Computed values

formula  method  activation energy (E$_{a}$) relative to the adsorbed reactant state [eV]  apparent activation barrier, referenced to the gas-phase reactant [eV]
fragmentation of adsorbed Al(C$_{2}$H$_{5}$)$_{2}$Cl into Al(C$_{2}$H$_{5}$)Cl and C$_{2}$H$_{5}$ adspecies on Al-terminated Ni$_{2}$Al$_{3}$(10-11)  RPBE//rev-vdW-DF2  0.24  -0.65